{"formula": "tetragonal cadmium zinc selenide (CdZn4Se5)", "sg": "I-4m2", "case": "(100) surface plane, outermost layer CdZn4Se5, subsurface CdZn4Se5, from the bulk band edges", "xc": "r2SCAN", "CBM depth below vacuum [eV]": 4.32}
{"formula": "(110) wurtz-stannite Cu2MnS4Si surface", "case": "outermost layer MnS, subsurface CuS, from the bulk band edges", "xc": "r2SCAN", "CBM depth below vacuum [eV]": 3.56}